Within rev-vdW-DF2, the decomposition of adsorbed SiH2I2 to adsorbed SiHI2 and adsorbed H on silicon-terminated C54 TiSi2(111) with 5.9 preadsorbed iodine atoms per square nanometer (surface cell area 1.36 nm²) (remark: not checked against measurements; the surface itself rearranges; the layer rearranges into a higher form than its reference, and a lower one may exist; the layer has a lower arrangement that the search missed) is found to have a reaction energy with each species adsorbed separately of -0.07 eV.

The recoil ejection of Zr from the surface of m-ZrO2(-111) surface, modified from bare by replacing O with 2 F (3.0 nm⁻²) (kick along the outward normal to Zr, 4 Zr-O and 3 Zr-F bonds to the surface, 1.76 Å below the highest atom, 1.33 nm² cell at 0 K) was studied in r²SCAN molecular dynamics (remark: not checked against measurements; may be off, as the trajectory didn't conserve energy well; the free atom's calculated spin isn't the real one's; it passes close to another atom; a weaker kick sends it skimming sideways, and might free it in the end), where its threshold recoil energy at which the Zr leaves as ZrF2O equals 19.6 eV.